r2SCAN+rVV10 gives Cs₃Rb₂C₆ (No. 20) a mass per unit volume of 2.34 g/cm³, an energy above the lowest-energy combination of other phases of 55 meV/atom, a cohesive energy (E_coh) of 4.57 eV/atom and a N(EF) of 0.50 per eV per atom.
r2SCANh gives Ag₂InGaO₄ (No. 164) a formation energy from the elements of -1.29 eV/atom.
DFT-r2SCAN predicts that ordered In₀.₇₅Al₀.₂₅N (No. 156) has a formation energy from the elements of -0.39 eV/atom.
the study of a defect (r2SCAN, against HSE06's band edges) predicts that interstitial H in KVO₃ (No. 57) has a defect formation enthalpy at mid-gap EF under the growth conditions most favourable to the defect of 0.10 eV.
DFT-r2SCAN predicts that Mg₁₃Ti₃O₁₄ (No. 221) has a magnetization M of 0.00 μB/atom.
DFT-r2SCAN gives Ca₃Cu₁₂NiO₁₆ (No. 42) an atomic volume of 10.6 Å³/atom.
a search for hops corrected in HSE06 (with a learned potential, which alone relaxed some or all structures) predicts that orthorhombic LaScO3 (Pnma) (ion: O, by: vacancy, directions: 1) has a HSE06 hybrid-functional diffusion barrier of oxygen vacancies along the easiest route of 0.52 eV.
HSEsol predicts that Ca₂BiVO₆ (No. 36) has a formation energy from the elements of -2.60 eV/atom.